Calculated properties

When Ge2Si3 (space group R3m) is calculated with PET-OMat-S (machine-learned potential), the volume is 21.6 Å³/atom.

We ran HSE06@PBE on Mo2SSeTe2 (space group P3m1) (+0.75% equibiaxial strain in (0001)) (remark: doubtful: the step to a band edge, which was taken from another method's bands, may not hold here) and found that its computed band gap is 0.78 eV.